With r2SCAN+rVV10, we obtain for the antiparallel AbbA BaaB stacking of bilayer GaSe-prototype AlSe (stacking sequence read from the bottom up, capital letters denote anions) (remark: not checked against measurements) an E$_{VBM}$ relative to the top-surface vacuum level, at k = Γ + 0.21(K − Γ) of -5.821 eV, a layer-resolved VBM weight (layer 1, numbered bottom to top) of 50 %, a layer-resolved VBM weight (layer 2, numbered bottom to top) of 50 %, a conduction band edge at M with respect to the vacuum level above the slab of -3.920 eV, a fraction of the CBM probability density in layer 1 from the bottom of 50 % and a fraction of the CBM probability density in layer 2 from the bottom of 50 %. Calculations on the F$_\text{C}$-As$_\text{Si}$ associate in 4H-SiC (4H, q = 0, Si site with 4 C at 1.89–1.90 Å and C site with 4 Si at 1.89 Å) with r2SCAN meta-GGA (remark: such values missed their lab check) yield an initial-state shift in Si 2p core-electron binding energy (ΔCEBE) from its perfect-crystal value, for a single atom 2.2 Å from the defect center of 0.45 eV, an initial-state shift in C 1s core-electron binding energy (ΔCEBE) from its perfect-crystal value, for a single atom 2.4 Å from the defect center of 0.49 eV, an initial-state shift in Si 2p core-electron binding energy (ΔCEBE) from its perfect-crystal value, for a single atom 2.4 Å from the defect center of 0.79 eV, an initial-state shift in Si 2p core-electron binding energy (ΔCEBE) from its perfect-crystal value, for a single atom 2.5 Å from the defect center of -0.36 eV, an initial-state shift in C 1s core-electron binding energy (ΔCEBE) from its perfect-crystal value, for a single atom 2.7 Å from the defect center of 0.44 eV and an initial-state shift in C 1s core-electron binding energy (ΔCEBE) from its perfect-crystal value, for a single atom 2.8 Å from the defect center of 0.18 eV.